Computed values

When a perovskite cell of 8 SrTiO₃ units with 4 of its strontium atoms replaced by barium (one quasi-random cell, (110) film at 0% biaxial strain, space group Cc, pseudocubic axes a ≤ b, single domain at 0 K and fixed strain) is calculated with r²SCAN+rVV10 with PBEsol's Born charges and ε∞ (remark: this method missed its lab check; for one orientation of the dopants; seems to include a switch that may be irreversible; the cell is polar, so this may be a frozen ferroelectric's response; r2SCAN+rVV10 missed a lab check of how strain shifts anatase's soft mode; omits the quantum motion that keeps real SrTiO3 non-polar), the through-thickness polarization induced by a 1 MV/cm field (polarity with the stronger response) is 52.96 μC cm⁻² and the dielectric energy storage density under 1 MV/cm perpendicular to the film for the softer field sign is 4.58 J/cm³.